Calculated properties

With PBEsol + non-self-consistent spin-orbit coupling on rescaled r2SCAN geometries, we obtain for an isolated 1.46 nm thick (110) slab of platinum dialuminide (space group Fm-3m, no. 225) (7 atomic layers, 300 K, current along [1-10]) (remark: not checked against measurements) a Sharvin conductance per width GSh/W at a Fermi-level offset of -0.2 eV of 10.8 G₀/nm, a Sharvin conductance per width GSh/W at a Fermi-level offset of -0.1 eV of 11.5 G₀/nm, a Sharvin conductance per width GSh/W at a Fermi-level offset of +0.1 eV of 11.4 G₀/nm and a Sharvin conductance per width GSh/W at a Fermi-level offset of +0.2 eV of 11.8 G₀/nm.

With PBEsol ΔSCF on r2SCAN+rVV10 geometries, we obtain for a C atom (in C6H5CoO; bonded to O and Co) of the adsorbed product of the step CoCp(CO)2 → Co(C5H5)(CO)* + CO* on bare (111)-oriented aluminum surface (coverage 0.91 per nm²) (remark: its lab check passed, but had no case like this; the product may have lower forms) a C 1s binding energy (referenced to the Fermi level, calibrated to one measured line) of 286.43 eV.

With GGA-PBEsol, we obtain for the band of the skeletal bend at N bonded to two C, Hf and Zn (mixed with the skeletal bend at Hf bonded to three N and O; Zn-N stretch of N bonded to two C, Hf and Zn; one mode per cell) at the reacting site after the step Zn-O-H* + Hf(NMe2)4 → Zn-O-Hf(NMe2)3* + HNMe2 (earlier: ZnMe2 binds at O-H and loses Me as CH4, then H2O replaces the grafted group's Me with OH, releasing CH4) on hydroxylated α-cristobalite SiO2(101) (single silanols, 4.9 OH/nm²) (1.6 nm² cell) (remark: such values missed their lab check in r2SCAN+rVV10; the product may have lower forms) a harmonic vibrational wavenumber ν̃ of 366 cm^-1.

Calculations on Ga on Si's site next to interstitial O in zinc-blende SiGe (space group F-43m) (an ordered alloy, charge -1, Cs symmetry) with r²SCAN yield an O-Si bond distance at the defect in the 64-site cell with one k-point of 1.608 Å and a total spin moment m_spin of 0 μB.

With r²SCAN, we obtain for an N vacancy with added 2 H near the interface of SiO2 on the polar faces of GaN (1.3 Å into the GaN from interface 1, the Ga face, (0001), of GaN against SiO2) (remark: one site in one model; the defect moves or rebonds away from this site; includes a wider rearrangement of the stack; its depth differs with its charge; not checked against measurements) an energy released on binding 2 free H atoms at constant charge +1 of 5.56 eV and an energy to remove 2 H atoms to the free-atom limit, Fermi level at the bottom of the GaN conduction band of 5.30 eV.

Calculations on initially bare α-Al2O3(1-102), after replacing 6.6 O per nm² by S (1.22 nm² cell) with HSE06//r2SCAN+rVV10 (remark: a rebuilt layer, which a real surface needn't reach) yield an E_HOMO of the slab's top half (vs. vacuum level) of -7.02 eV and a conduction band minimum of the slab's upper half relative to vacuum of -2.99 eV.

With PBEsol on HSE06 geometries, we obtain for Ga on Si's site next to Se on Si's site in diamond cubic Si (space group Fd-3m) (charge 0, spin 1/2, about C3v symmetry, nucleus: Si with 4 Si at 2.35 to 2.36 Å, 3.72 Å from the atom with the most spin, mean of 6 alike) (remark: probably depends on the cell's size) a spin-up minus spin-down electron count in the atom's Voronoi cell of 0.013 electrons.

Calculations on an O atom (neighbours Zn at 1.95 Å (which has 4 O), Zn at 2.04 Å (3 O), Zn at 2.05 Å (4 O), In at 2.14 Å (5 O); 2.53 Å from the defect) at an O vacancy holding one H (charge +1; as H on metal; the missing O was bonded to 1 In and 3 Zn; nearest metals Zn at 1.8 Å, Zn at 1.8 Å, Zn at 2.0 Å, In at 2.4 Å and Ga at 3.6 Å) in amorphous In-Ga-Zn-O (In:Ga:Zn = 1:1:4) with LAK ΔSCF on r2SCAN geometries (remark: not checked against measurements; a learned potential made the glass; without the cell's charged background, about 0.2 eV higher per unit of positive charge) yield a ΔBE(O 1s) relative to the O mean in the defect-free film of 0.29 eV.